DFT results

Compound  Symmetry  System  Method  Average strain perpendicular to the loading direction [%]
CaSrS$_2$O$_8$  No. 148  [0001] axis strained uniaxially by +0.8%  hybrid DFT (HSE06)  -0.211
Pb$_3$SnZn$_2$Rh$_8$Fe$_2$  No. 139  [001] axis strained uniaxially by +1.6%  DFT-PBEsol  -0.651
Os$_2$PO$_5$  No. 141  [001] axis strained uniaxially by -1%  DFT (r2SCAN)  0.268
Ni5Si  P-62m  +1.5% uniaxial strain along [11-20]  DFT (r2SCAN)  -0.496
tetragonal FeBiO$_3$  -  [110] axis strained uniaxially by -1.2%  r2SCAN+rVV10  0.424
In$_3$Te$_4$  No. 166  [0001] axis strained uniaxially by +3%  r2SCAN+D3(BJ)  -0.363
SnCu$_5$Si  No. 123  [110] axis strained uniaxially by -1%  DFT (r2SCAN)  0.388
CoPt2Ni3Si6  P4mm  -1% uniaxial strain along [110]  DFT (r2SCAN)  0.199
Ni$_2$YbGe$_2$  No. 139  [001] axis strained uniaxially by +3%  DFT (r2SCAN)  -1.026
Sb2Se2Te  R-3m  +2% uniaxial strain along [0001]  HSE06+D3  -0.228
V$_2$Mo$_2$STe$_7$  No. 156  [0001] axis strained uniaxially by +0.5%  rev-vdW-DF2  -0.049
Cd$_5$OTe$_4$  No. 119  [001] axis strained uniaxially by -3.6%  DFT (r2SCAN)  1.281